DFT results

Within PET-MAD-S 1.6 (machine-learned potential), silver aluminum sulfide (AgAlS2) [R3m] is found to have an energy relative to the I-42d structure of 80.17 meV/atom.